Simulation summary

crystal; system; method; remark; peak electron-impact TICS [Å²]
gaseous BCl2(OPh); name: dichloro(phenoxy)borane; binary-encounter-Bethe (BEB) theory on G0W0 levels//ωB97X-D3(BJ); this method missed its lab check; 23.0